optB88-vdW//rev-vdW-DF2 run on the reaction Ir(CH2CHCHCH2)(Cp)* → Ir(CH2CHCHCH2)* + (Cp)* on Ir(211) precovered with 7.7 CO per nm², 1.82 nm² cell (remark: the same calculation in rev-vdW-DF2 missed its lab check on clean surfaces' barriers; the barrier may be too high, as the path starts above the reactants' lowest state; DFT didn't follow the whole path) finished: activation energy from the adsorbed reactant = 2.13 eV, E_a,app (from the gas-phase reactant) = -0.82 eV
r2SCAN+rVV10//rev-vdW-DF2 run on loss of one H atom from adsorbed HCOOH to the Ru(0001) surface, leaving COOH* and H*, at a fluorine precoverage of 11.8 atoms per nm², supercell area of 1.02 nm² (remark: the same calculation in rev-vdW-DF2 missed its lab check on clean surfaces' barriers) finished: activation energy from the adsorbed reactant = 1.47 eV, transition-state energy relative to the separately adsorbed products = 0.29 eV, difference in gas-referenced transition-state energy between the covered and clean surfaces (covered − clean) = 0.96 eV
r2SCAN+rVV10//rev-vdW-DF2 run on the reaction Al(CH3)2* → Al(CH3)* + CH3* on Al-terminated Ni2Al3(10-11) (remark: the same calculation in rev-vdW-DF2 missed its lab check) finished: activation energy from the adsorbed reactant = 0.06 eV
r2SCAN+rVV10//rev-vdW-DF2 run on loss of one H atom from adsorbed CH₃CH(CH₃)OH to the Mo(110) surface, leaving CH₃CH(CH₂)OH* and H*, at an iodine precoverage of 5.3 atoms per nm², supercell area of 1.12 nm² (remark: the same calculation in rev-vdW-DF2 missed its lab check on clean surfaces' barriers; the barrier may be too high, as the path starts above the reactants' lowest state) finished: activation energy from the adsorbed reactant = 1.20 eV, E_a,app (from the gas-phase reactant) = 0.30 eV, difference in gas-referenced transition-state energy between the covered and clean surfaces (covered − clean) = 0.80 eV
rev-vdW-DF2 run on CH₃CNHCH₂(ads) → CH₃CNHCH(ads) + H(ads) on CoSi₂(110) with mixed Co/Si termination (remark: this method missed its lab check) finished: activation energy from the adsorbed reactant = 0.72 eV
rev-vdW-DF2 run on formation of RhCl(CO)* and CO* from RhCl(CO)₂* on rhodium (211) precovered with CH₃ at an areal density of 7.5 × 10¹⁴ cm⁻², supercell area of 1.07 nm² (remark: this method missed its lab check on clean surfaces' barriers; the layer rearranges into a higher form than its reference, and a lower one may exist) finished: activation energy from the adsorbed reactant = 0.45 eV, E_a,app (from the gas-phase reactant) = -1.53 eV, difference in gas-referenced transition-state energy between the covered and clean surfaces (covered − clean) = 2.81 eV
optB88-vdW//rev-vdW-DF2 run on dissociation of surface-bound cyclo[CH(SiCl₂)CHCHCHCH] into cyclo[CH(SiCl)CHCHCHCH]* and Cl* on Mo₅Si₃(110) terminated by Si (remark: the same calculation in rev-vdW-DF2 missed its lab check; the barrier may be too low, as DFT didn't follow the whole path) finished: activation energy from the adsorbed reactant = 0.44 eV
optB88-vdW//rev-vdW-DF2 run on the reaction Mo(NH3)(PF3)2* → Mo(NH3)(PF3)* + PF3* on Mo/N-terminated β-Mo2N(001) (remark: the same calculation in rev-vdW-DF2 missed its lab check; the path may rise further; only an estimate, as no saddle converged; further bonds break past the saddle; the top lies below the separated reactants or products) finished: activation energy from the adsorbed reactant = 0.00 eV
RPBE//rev-vdW-DF2 run on the reaction Al(CH3)3* → Al(CH3)2* + CH3* on Al/Ni-terminated NiAl(110) precovered with 3.2 PF3 per nm², 0.94 nm² cell (remark: it may split as it lands; the reactant is unbound in this method, so this means little) finished: activation energy from the adsorbed reactant = 0.12 eV
RPBE//rev-vdW-DF2 run on the reaction Hf(NH3)Br* → Hf(NH2)Br* + H* on Hf/N-terminated HfN(100) (remark: the barrier may be too low, as DFT didn't follow the whole path) finished: activation energy from the adsorbed reactant = 0.43 eV
rev-vdW-DF2 run on elementary step CH₃CH(CH₃)OH* + * → CH₃CH(CH₃)O* + H* on Co(0001) (remark: this method missed its lab check) finished: activation energy from the adsorbed reactant = 0.73 eV, E_a,app (from the gas-phase reactant) = 0.03 eV
RPBE//rev-vdW-DF2 run on the reaction Co(Me-amd)2* → Co(CH3NC(CH3)NCH2)(Me-amd)* + H* on Co/Si-terminated CoSi(100) precovered with 10.2 H per nm², 1.56 nm² cell, Me-amd: N,N'-dimethylacetamidinate (remark: the barrier may be far too high, as the path may not begin at the reactant's lowest pose) finished: activation energy from the adsorbed reactant = 2.19 eV
r2SCAN+rVV10//rev-vdW-DF2 run on dissociative step AlO → Al + O with all species adsorbed on Al/Ru-terminated RuAl(110) (remark: the same calculation in rev-vdW-DF2 missed its lab check; the slab's lower magnetic state isn't used) finished: activation energy from the adsorbed reactant = 0.21 eV
RPBE//rev-vdW-DF2 run on the reaction Cu(P(CH3)3)(acac)* → Cu(CH3C(O)CHC(CH2)O)(P(CH3)3)* + H* on Al-terminated θ-CuAl2(001) precovered with 5.5 CH3 per nm², 1.83 nm² cell, acac: acetylacetonate (remark: the surface itself rearranges; the layer rearranges into a higher form than its reference, and a lower one may exist; it may split as it lands; the reactant is unbound in this method, so this means little) finished: activation energy from the adsorbed reactant = 1.54 eV
optB88-vdW//rev-vdW-DF2 run on reaction Ni(CH2CHCH2)(Cp)* → Ni(Cp)* + CH2CHCH2* on Si-terminated NiSi2(111) precovered with 7.8 Cl per nm², supercell area of 1.15 nm² (remark: the same calculation in rev-vdW-DF2 missed its lab check on clean surfaces' barriers; the surface itself rearranges; the layer rearranges into a higher form than its reference, and a lower one may exist) finished: activation energy from the adsorbed reactant = 1.74 eV, E_a,app (from the gas-phase reactant) = 0.90 eV
optB88-vdW//rev-vdW-DF2 run on elementary step SiHCl₃* → SiHCl₂* + Cl* on the Si termination of tetragonal MoSi₂(112) at 6.5 nm⁻² Br precoverage, supercell area of 1.24 nm² (remark: the same calculation in rev-vdW-DF2 missed its lab check on clean surfaces' barriers; the surface itself rearranges; the layer rearranges into a lower form than its reference; the layer has a lower arrangement that the search missed; the barrier may be too high, as the path starts above the reactants' lowest state; counts from the reactant's rearranged layer; the top may be too high, as its layer is in a higher form than the reactant's) finished: activation energy from the adsorbed reactant = 2.28 eV